DFT results

[LDA] antipolar orthorhombic (Pbca) Hf0.25Zr0.75O2 doped with 6.25 cat.% Ge, unstressed, disorder represented by a single Zr23Hf7Ge2O64 quasirandom cell (remark: not checked against measurements): shortest edge length of the pseudo-cubic unit cell = 4.971 angstrom, intermediate edge length of the pseudocubic cell = 5.010 angstrom, maximum pseudocubic lattice parameter = 5.173 angstrom
[PBEsol] tetragonal (P42/nmc) HfO2 with Y on 12.5% of the cation sites and compensating vacancies on 3.12% of the O sites, clamped to the polar phase's (111) plane at +2% biaxial strain, in its own lowest orientation, one quasi-random Hf28Y4O62 cell (remark: not checked against measurements; the tetragonal cell is distorted, and is tetragonal only on average): shortest edge length of the pseudo-cubic unit cell = 5.143 angstrom, intermediate edge length of the pseudocubic cell = 5.147 angstrom, maximum pseudocubic lattice parameter = 5.150 angstrom
[LDA] P42/nmc polymorph of ZrO2 with an overall cation-site Sr occupancy of 6.25%, a compensating O-site vacancy fraction of 3.12% and the dopants ordered to fill contiguous cation planes one at a time, perpendicular to the polar polymorph's c axis, Zr30Sr2O62 cell at its equilibrium lattice parameters (remark: not checked against measurements; the tetragonal cell is distorted, and is tetragonal only on average): shortest edge length of the pseudo-cubic unit cell = 5.078 angstrom, intermediate edge length of the pseudocubic cell = 5.096 angstrom, maximum pseudocubic lattice parameter = 5.110 angstrom
[r²SCAN] charge-compensated Mg-doped tetragonal Hf0.5Zr0.5O2 (P42/nmc) with Mg on 3.12% of cation sites and vacancies on 1.56% of O sites, epitaxial constraint: polar phase (001), biaxial strain -2%, orientation of lowest energy for this phase, 1 SQS, Zr16Hf15MgO63 (remark: not checked against measurements; the tetragonal cell has distorted in this method): shortest edge length of the pseudo-cubic unit cell = 4.948 angstrom, intermediate edge length of the pseudocubic cell = 5.153 angstrom, maximum pseudocubic lattice parameter = 5.229 angstrom